{"compound": "NiClBr", "system": "sheet, two layers, turned 180°, Cl over Ni", "method": "PBE+D3(BJ)", "magnetic moment per atom [μ_B/atom]": 0.67}
{"compound": "CrPCl", "system": "sheet, two layers, turned 180°, P over P", "method": "DFT-LDA", "magnetic moment per atom [μ_B/atom]": 0.67}
{"compound": "hexagonal MgVAs2", "space_group": "P63/mmc, #194", "method": "r2SCAN meta-GGA", "magnetic moment per atom [μ_B/atom]": 0.25}
{"compound": "hexagonal NiPd", "space_group": "P-6m2, #187", "system": "superlattice with a 1 + 1 repeat", "method": "GGA-PBE", "remark": "doubtful", "magnetic moment per atom [μ_B/atom]": 0.54}
{"compound": "VSnS4", "space_group": "P-3m1", "method": "GGA-PBE", "magnetic moment per atom [μ_B/atom]": 0.17}
{"compound": "Ni2In-type FeNiGe", "method": "r2SCAN meta-GGA", "magnetic moment per atom [μ_B/atom]": 0.95}
{"compound": "hexagonal EuGe2 (europium digermanide)", "space_group": "P6/mmm, #191", "method": "DFT-LDA", "magnetic moment per atom [μ_B/atom]": 2.28}
{"compound": "monoclinic FeRuCo2Ni2", "space_group": "Pc, #7", "system": "superlattice with a 2 + 2 repeat", "method": "GGA-PBE", "magnetic moment per atom [μ_B/atom]": 1.12}
{"compound": "VPO3", "system": "isolated sheet, two stacked monolayers, same orientation, oxygen above deeper-lying oxygen", "method": "r2SCAN+rVV10", "remark": "doubtful: the cells may be in different spin or electronic states, so their differences needn't come from the stated change", "magnetic moment per atom [μ_B/atom]": 0.60}
{"compound": "paraelectric hexagonal YMnO3", "space_group": "P63/mmc", "method": "r2SCAN meta-GGA", "magnetic moment per atom [μ_B/atom]": 0.80, "measured": "YMnO3 (hexagonal, P63cm): saturation moment per atom 0.04 μB (in a saturating field, average per Mn over oxygen-deficient strained film on Al2O3 with coexisting ferromagnetic and antiferromagnetic regions, SQUID magnetometry)"}
{"compound": "orthorhombic MnFe3Pt2Co2", "space_group": "Amm2, #38", "method": "LAK", "magnetic moment per atom [μ_B/atom]": 2.13}
{"compound": "orthorhombic FeCo3", "space_group": "Pmm2, #25", "method": "optB86b-vdW", "magnetic moment per atom [μ_B/atom]": 1.79}